Computed values

compound & space group & system & theory & calculated bandgap [eV] \\
\hline
monoclinic SeS$_{2}$ (selenium disulphide) & C2, No. 5 & (010) plane strained biaxially by +2%, remaining dimensions unchanged & PBE0 & 2.65 \\